Simulation summary

Q: What does HSE12s give for lanthanum tin nitride (La₃SnN₂) (I4/mmm, tetragonal)?
A: The theoretical band gap Eg is 0.0 eV.

Task: estimate the rVV10 result for beryllium tin lead arsenide (Be₂SnPbAs₄) (I4̄, tetragonal) (under 4 GPa pressure) (remark: doubtful: the gap is so narrow that the bands may be crossed or inverted).
Answer: theoretical minimum direct energy gap 0.296 eV

Task: estimate the PBEsol result for nickel scandium sulfide (NiSc₂S₄) (Fd3̄m, cubic) (remark: not the ground state).
Answer: total magnetic moment per atom 0.2 μB per atom

Task: estimate the rev-vdW-DF2 result for WSn₂S₃Te₂Se (Cm, monoclinic).
Answer: N(E) within ~0.2 eV of EF 0.535 states/eV per atom

Task: estimate the r2SCAN+rVV10 result for TiVCSi (P3̄m1, trigonal) (uniaxial strain ε = -1.6% along [0001]).
Answer: volume per atom 12 Å³ per atom

Task: estimate the MACE-MPA-0 (machine-learned potential) result for Sc3InGaN5 (Imm2).
Answer: volume per atom 11 Å³ per atom

Q: What does LDA give for MnFePtNi₅ intermetallic (Amm2, orthorhombic) (fixed MnFeCoNi₅ cell)?
A: The N(E) within ~0.2 eV of EF is 0.898 states/eV per atom, the near-EF spin polarization is -11.81 % and the largest local magnetic moment (spin contribution) is 3.036 μ_B.

Q: What does PBEsol give for HgAsP (C2) (-1.2% uniaxial strain along [010])?
A: The lattice constant a is 6.974 Å, the b lattice parameter is 5.468 Å, the c is 6.904 Å, the mass density is 7.981 g/cm3, the nearest-neighbor distance averaged over all atoms is 2.470 Å and the smallest first-neighbour distance of mercury is 2.747 Å.

Task: estimate the LDA result for rhodium palladium nickel germanide (RhPdNi₂Ge₂) (P4mm, tetragonal) (uniaxial strain ∥ [100]: +1.5%, transverse dimensions constant).
Answer: theoretical band gap Eg 0.0 eV

Task: estimate the rev-vdW-DF2 result for cyclohexasulfur (sulfur).
Answer: median energy of optical transitions 4.801 eV

Task: estimate the r2SCAN result for Cu₅Cd₂Al intermetallic (I4/mmm, tetragonal).
Answer: mass density 8.511 g/cm3, nearest-neighbor distance averaged over all atoms 2.559 Å, lattice constant a 4.155 Å, c 12.88 Å and average nearest-neighbor distance at the 12-coordinate Cd site 2.828 Å

Q: What does r2SCAN give for ScTlSe₂O₈ (P3̄m1, trigonal) (fixed ScTlS₂O₈ cell)?
A: The theoretical band gap Eg is 4.2 eV.

Task: estimate the r2SCAN result for DyAgCu₄ intermetallic (F4̄3m, cubic).
Answer: E_f -0.2 eV atom⁻¹

Task: estimate the r2SCAN result for pseudobrookite magnesium dititanate (+0.8% isotropic strain within the (010) plane).
Answer: maximum distance from O to its first-shell neighbors 2.204 Å and strain along the (010) plane normal -0.664 %

Task: estimate the vdW-DF2 result for BaLaFeTiO₆ (I4̄, tetragonal) (remark: not the ground state; doubtful: it includes the strain energy of another functional's geometry).
Answer: E_f -3.1 eV atom⁻¹

Q: What does MS1 give for strontium nickel oxide (Sr₂NiO₄) (Fd3̄m, cubic)?
A: The largest local magnetic moment (spin contribution) is 1.629 μ_B.